{"compound": "Nb2SSe3", "space_group": "P3m1", "system": "N substituting for S, 1 in 4", "method": "GFN1-xTB (tight binding)", "DOS within ~0.4 eV of E_F [states/eV per atom]": 0.960}
{"compound": "Ti2Se2STe", "space_group": "P3m1", "method": "PBE+D3(BJ)", "DOS within ~0.4 eV of E_F [states/eV per atom]": 0.610, "ΔE_mix vs. P3m1 Ti2Se3Te and P3m1 Ti2S3Te [meV per atom]": 3.622}